Computed values

Ag in place of one Ru atom in the top plane of the Ru(10-11) surface / RPBE on rescaled rev-vdW-DF2 geometries (remark: the same calculation in rev-vdW-DF2 missed its lab check on pure metals) / Ag_Ru defect formation energy with chemical potentials from solid Ag and solid Ru 0.00 eV / ΔE_seg (this site minus the equivalent site at 4.4 Å depth) -1.83 eV
single niobium atom substituted into the molybdenum lattice 1.4 Å beneath the (100) face / BEEF-vdW on rescaled rev-vdW-DF2 geometries (remark: the same calculation in rev-vdW-DF2 missed its lab check on pure metals) / Nb_Mo defect formation energy with chemical potentials from solid Nb and solid Mo -0.22 eV / ΔE_seg (this site minus the equivalent site at 4.6 Å depth) -0.01 eV
substitutional Ti at the Mo site 4.6 Å below the Mo/Si-terminated (110) surface of tetragonal MoSi2 / r²SCAN+rVV10 on rescaled rev-vdW-DF2 geometries (remark: the same calculation in rev-vdW-DF2 missed its lab check on pure metals) / Ti_Mo defect formation energy with chemical potentials from solid Ti and solid Mo 0.44 eV
Ge in place of one Si atom in the top plane of the Si/Ti-terminated TiSi(210) surface, axes b < c < a / rev-vdW-DF2 (remark: this method missed its lab check on pure metals) / Ge_Si defect formation energy with chemical potentials from solid Ge and solid Si -0.19 eV / ΔE_seg (this site minus the equivalent site at 5.0 Å depth) -0.56 eV